Simulation summary

Within harmonic transition-state theory on RPBE//rev-vdW-DF2, the surface reaction CH<sub>3</sub>CH<sub>2</sub>OH* → CH<sub>2</sub>CH<sub>2</sub>OH* + H* over Ru(0001) in the presence of 2.5 adsorbed acac groups per nm² (1.59 nm² cell, acac: acetylacetonate) (remark: any barrier to entering the layer is left out) is found to have a log10 of the reaction probability per collision from the gas (300 °C, if the layer doesn't block it) of -16.0.

Within harmonic transition-state theory on r2SCAN+rVV10//rev-vdW-DF2, the reaction HI* → H* + I* on Rh(111) precovered with 1.3 hfac per nm² (1.57 nm² cell, hfac: hexafluoroacetylacetonate) (remark: the same calculation in rev-vdW-DF2 missed its lab check on clean surfaces' barriers; any barrier to entering the layer is left out; the saddle is mainly another motion than the bond's breaking; the slab's lower magnetic state isn't used) is found to have a log10 of the reaction probability per collision from the gas (300 °C, if the layer doesn't block it) of 0.0.